First-principles data

formula; space group; system; functional; remark; result
PtP; R-3m; -4.5% biaxial strain in the (0001) plane, other dimensions held; TASK; -; "density of states within about 0.2 eV of the Fermi energy 0.493 states/eV per atom; mean Fermi speed 6.108 10⁵ m/s"
MgRuO4; I41/amd; -; PBEsol+DMFT; -; calculated Eg 0.0 eV
COTe; R3m; -; GW (G0W0 from HSE06); -; calculated Eg^dir 6.357 eV
Mg2GeO4; I4/mmm; at 16 GPa; HSE; -; electron band mass 0.36 m_e
In2Pb3O6; I4/mmm; -; HSE; -; volume per atom 16 A^3/atom
Ru2TbCP; Cmcm; -; GGA-PBEsol; -; volume per atom 14 A^3/atom
C3H5N9; P-1; +1.5% biaxial strain in the (001) plane; rVV10; -; "elastic strain energy 0.609 meV atom⁻¹; mean in-plane stress (negative in compression) 0.643 GPa"
C8H7ClO2Ru; P-1; +1% biaxial strain in the (001) plane; rVV10; doubtful: the cell isn't fully relaxed; "hole effective mass (harmonic mean over directions) 7.719 m_e; elastic strain energy 0.131 meV atom⁻¹; mean in-plane stress (negative in compression) 0.229 GPa"